{"formula": "PbSn2HgTe4", "sg": "Imma", "case": "Imma order with 62% unlike pairs", "xc": "PBEsol", "mean atomic volume [Å³ per atom]": 30.7}